First-principles data

Task: estimate the HISS result for neutral Geᵢ in tetragonal SrCuGe in P4/nmm, #129 (periodic cell with 24 atoms).
Answer: density of states within about 0.4 eV of the Fermi level 0.304 states/eV per atom